First-principles data

crystal  symmetry  theory  largest Pockels coefficient [pm/V]  largest n3r [pm/V]  largest n3r over the permittivity along the field [pm/V]
RbMgCO3F  P-62m, No. 189  r2SCAN  1.05  4.06  0.57